Q: What does HSE06 hybrid DFT give for the Al_Si-C_i complex in 4H-SiC (4H polytype, charge 0, spin 1/2, on the quasi-cubic site of Si, about Cs symmetry, nucleus: C with 3 Si at 1.85 to 1.86 Å and 1 Al at 1.94 Å, 2.84 Å from the atom with the most spin, mean of 2 alike)?
A: The A(¹³C) principal value (smallest in magnitude) is 10.7 MHz, the A(¹³C) principal value (second largest in magnitude) is 10.8 MHz, the largest-magnitude principal value of the ¹³C hyperfine tensor is 14.7 MHz and the core contribution to A_iso(¹³C) is -0.67 MHz.